With PBE, we obtain for orthorhombic CoCu (Pmm2) ((001) plane strained biaxially by +1.5%) a DOS near EF (about ±0.2 eV) of 1.076 states/eV per atom, a spin polarization near EF of -68.69 % and a highest spin moment of any atom of 1.598 μ_B.
With PBE, we obtain for WMoO6 (P21/m) (-1% uniaxial strain along [001]) a hole eff. mass (directional harmonic avg.) of 1.738 m0.